Computed values

H-terminated Si(001)-(2×1) under −1.5% biaxial strain, neutral In atom on Si's site, 2.29 nm² cell; HSE06-D3(BJ)//r2SCAN+rVV10 (remark: r2SCAN+rVV10 missed its lab check; its electronic state is in doubt); sixth-layer segregation energy relative to the ninth layer, negative if favourable -0.05 eV; segregation energy from the ninth atomic layer to the top atomic layer, with that site's H gone to the gas as ½ H2 (negative if favourable) -0.80 eV